La3Pt2Au4 [C2/m] was studied in r²SCAN, where its energy of formation equals -0.97 eV/atom.
Cd2Cl6Pd [#15] was studied in r2SCAN+rVV10, where its energy of formation equals -1.11 eV/atom.
Within r2SCAN+U, Ca2BiFeO6 [C2/m] is found to have an energy of formation of -2.17 eV/atom.
Within r²SCAN, wolframite-type NaO8ScW2 is found to have an energy of formation of -2.69 eV/atom.
Within r²SCAN, CsH5N2 [#62] is found to have an energy of formation of -0.38 eV/atom.
As2Hf6Pt [#189] was studied in r²SCAN, where its energy of formation equals -0.85 eV/atom.
Cs2KF4 [I4/mmm] was studied in r²SCAN, where its energy of formation equals -2.42 eV/atom.
Within r²SCAN, V3Ni12Zn [P4/mmm] is found to have an energy of formation of -0.19 eV/atom.
CdHgSe2 [#8] was studied in r2SCAN+rVV10, where its energy of formation equals -0.47 eV/atom.
CoFeRh4 [#123] was studied in r²SCAN, where its energy of formation equals -0.02 eV/atom.
Within r2SCAN+rVV10, CsPo2Sc [#194] is found to have an energy of formation of -1.22 eV/atom.
Within r²SCAN, HfInSc6 [#123] is found to have an energy of formation of -0.12 eV/atom.
BiCuZrS4 [Imma] was studied in r²SCAN, where its energy of formation equals -0.97 eV/atom.
Within r2SCAN+rVV10, BiSc3Te2 [#71] is found to have an energy of formation of -1.16 eV/atom.
Pt3Sn2Bi [Cmcm] was studied in r²SCAN, where its energy of formation equals -0.48 eV/atom.
Within r2SCAN+rVV10, Ag2S4W [#111] is found to have an energy of formation of -0.32 eV/atom.
CuHf3Rh4 [#47] was studied in r²SCAN, where its energy of formation equals -0.84 eV/atom.
Within r2SCAN+rVV10, Br3ClPbRb2 [#71] is found to have an energy of formation of -1.63 eV/atom.
Within r²SCAN, Ag6Ba12Sn [#204] is found to have an energy of formation of -0.26 eV/atom.
Within r²SCAN, Ba2CuS6Ta [#164] is found to have an energy of formation of -1.41 eV/atom.
Within r²SCAN, AgO3Ra2 [#71] is found to have an energy of formation of -1.90 eV/atom.
AlCu6Si [#25] was studied in r²SCAN, where its energy of formation equals -0.13 eV/atom.
CeO2SY [#156] was studied in r²SCAN, where its energy of formation equals -3.43 eV/atom.
Ir2Mg8Rh [#71] was studied in r²SCAN, where its energy of formation equals -0.33 eV/atom.